Calculated properties

hybrid DFT (HSE06) predicts that Cl on O's site next to Ge on Al's site in α-Al2O3 (R-3c) (charge +1, spin 1/2, about C1 symmetry, nucleus: O with 1 Ge at 1.83 Å and 3 Al at 1.85 to 2.02 Å, 1.83 Å from the atom with the most spin) (remark: this charge is never the stable one; the sign means little, as η is near 1) has a quadrupole coupling eQVzz/h of ¹⁷O of -2.82 MHz and a field-gradient asymmetry η of 0.96. r²SCAN on HSE06 geometries gives the Oᵢ–Sn_Hf complex in monoclinic HfO₂ (charge +1, spin 1/2, about C1 symmetry, nucleus: O with 1 O at 1.37 Å and 2 Hf at 2.16 to 2.55 Å, part of the defect and with the most spin) (remark: the sign means little, as η is near 1) a quadrupole coupling eQVzz/h of ¹⁷O of 13.5 MHz.